DFT results

compound; space group; case; functional; electron-phonon coupling constant λ; mean free path le of conduction electrons at 300 K [nm]; experiment
TaBaO3; Cmmm; fixed SrTaO3 cell; DFT-PBEsol; 0.207; 19.46; -
Al7Hf; Fm-3m; -; DFT-r2SCAN; 0.591; 7.254; -
MoWTaTi; Pm; -; DFT-r2SCAN; 0.596; 4.686; -
WMoRuCu; Pmm2; -; DFT-r2SCAN; 0.871; 3.266; -
AuY; Cmcm; -; DFT-r2SCAN; 0.385; 6.039; -
Ru3Al5; P2/m; -; DFT-r2SCAN; 0.483; 4.775; -
PtNb2Ti; Ama2; -; DFT-r2SCAN; 0.435; 4.357; -
ordered Zr0.25Ti0.75C; Pmmm; -; DFT-PBEsol; 0.220; 17.20; -
Mo; Im-3m; +1% uniaxial strain along [110], other dimensions held; DFT-r2SCAN; 0.425; 12.96; Mo (bcc, Im-3m): electron–phonon coupling constant = 0.41 (by McMillan's formula, Coulomb pseudopotential taken as 0.13)
Al3Ru4W; Pmmm; -; DFT-r2SCAN; 0.263; 11.32; -
WHfSi; Ima2; -; DFT-r2SCAN; 0.306; 5.475; -
ordered Mo0.5W0.5GeSi; C2/m; -; DFT-r2SCAN; 0.094; 31.98; -